Simulation summary

tetragonal W8Fe (I4/mmm) was studied in DFT (r2SCAN), where its number of electrons in occupied 5d states per W atom equals 5.0, its W 5d-band center vs. EF (occupied states) equals -3.06 eV, its number of electrons in occupied 3d states per Fe atom equals 6.6 and its Fe 3d-band center vs. EF (occupied states) equals -2.96 eV.
Within DFT (r2SCAN), triclinic BaCd2Si3O9 (P-1) is found to have a number of electrons in occupied 2p states per O atom of 5.2 and a centroid of the occupied O 2p PDOS (E_VBM = 0) of -2.59 eV.
Within r²SCAN+U+rVV10, monoclinic Cs2VCl4F2 (C2/m) is found to have a number of electrons in occupied 5p states per Cs atom of 6.0, a centroid of the occupied Cs 5p PDOS (E_VBM = 0) of -6.18 eV, a number of electrons in occupied 3d states per V atom of 3.0, a centroid of the occupied V 3d PDOS (E_VBM = 0) of -2.92 eV, a number of electrons in occupied 3p states per Cl atom of 5.6 and a centroid of the occupied Cl 3p PDOS (E_VBM = 0) of -1.44 eV.
Within r²SCAN+rVV10, C20H6F8N6O6 (P-1) is found to have a number of electrons in occupied 2p states per N atom of 3.7, a centroid of the occupied N 2p PDOS (E_VBM = 0) of -3.51 eV, a number of electrons in occupied 2p states per F atom of 5.2 and a centroid of the occupied F 2p PDOS (E_VBM = 0) of -5.90 eV.
monoclinic Cs3CrCl7 (P2_1/c) was studied in r²SCAN+U+rVV10, where its number of electrons in occupied 5p states per Cs atom equals 6.0, its Cs 5p-band center vs. EF (occupied states) equals -6.09 eV, its number of electrons in occupied 3d states per Cr atom equals 4.5, its Cr 3d-band center vs. EF (occupied states) equals -2.58 eV, its number of electrons in occupied 3p states per Cl atom equals 5.5 and its Cl 3p-band center vs. EF (occupied states) equals -1.41 eV.
ScCo4P2 (P42/mnm) was studied in DFT (r2SCAN), where its number of electrons in occupied 3d states per Sc atom equals 2.0, its Sc 3d-band center vs. EF (occupied states) equals -2.83 eV, its number of electrons in occupied 3d states per Co atom equals 7.9, its Co 3d-band center vs. EF (occupied states) equals -2.24 eV, its number of electrons in occupied 3p states per P atom equals 3.8 and its P 3p-band center vs. EF (occupied states) equals -5.32 eV.
cubic Sr4NiSb3O12 (Im-3m) was studied in r²SCAN+U, where its number of electrons in occupied 2p states per O atom equals 5.1 and its O 2p-band center vs. EF (occupied states) equals -5.44 eV.
monoclinic Sr2CrNpS6 (P2_1/c) was studied in DFT (r2SCAN), where its number of electrons in occupied 3d states per Cr atom equals 4.7, its centroid of the occupied Cr 3d PDOS (E_VBM = 0) equals -2.24 eV, its number of electrons in occupied 6d states per Np atom equals 2.7, its number of electrons in occupied 5f states per Np atom equals 4.0, its centroid of the occupied Np 5f PDOS (E_VBM = 0) equals -1.10 eV and its number of electrons in occupied 3p states per S atom equals 4.8.
tetragonal SmTiGe (P4/nmm) was studied in DFT (r2SCAN), where its number of electrons in occupied 5d states per Sm atom equals 2.2, its Sm 5d-band center vs. EF (occupied states) equals -1.59 eV, its number of electrons in occupied 3d states per Ti atom equals 2.8, its Ti 3d-band center vs. EF (occupied states) equals -1.23 eV, its number of electrons in occupied 4s states per Ge atom equals 1.4 and its Ge 4s-band center vs. EF (occupied states) equals -8.38 eV.
rhombohedral Li3VO4·6H2O (R3) was studied in DFT (r2SCAN), where its number of electrons in occupied 3d states per V atom equals 3.0, its centroid of the occupied V 3d PDOS (E_VBM = 0) equals -2.23 eV, its number of electrons in occupied 2p states per O atom equals 5.0, its centroid of the occupied O 2p PDOS (E_VBM = 0) equals -2.58 eV, its number of electrons in occupied 1s states per H atom equals 0.4 and its centroid of the occupied H 1s PDOS (E_VBM = 0) equals -6.16 eV.
Within DFT (r2SCAN), orthorhombic La3Mn2Ge7 (Cmmm) is found to have a number of electrons in occupied 5d states per La atom of 2.2, a La 5d-band center vs. EF (occupied states) of -2.86 eV, a number of electrons in occupied 4f states per La atom of 0.2, a La 4f-band center vs. EF (occupied states) of -1.57 eV, a number of electrons in occupied 3d states per Mn atom of 5.7 and a Mn 3d-band center vs. EF (occupied states) of -2.87 eV.
Within r²SCAN+rVV10, monoclinic NpO2(IO3)2 (P2_1/c) is found to have a number of electrons in occupied 6d states per Np atom of 1.6, a centroid of the occupied Np 6d PDOS (E_VBM = 0) of -3.99 eV, a number of electrons in occupied 5f states per Np atom of 3.7, a centroid of the occupied Np 5f PDOS (E_VBM = 0) of -1.92 eV, a number of electrons in occupied 5p states per I atom of 2.1 and a centroid of the occupied I 5p PDOS (E_VBM = 0) of -5.75 eV.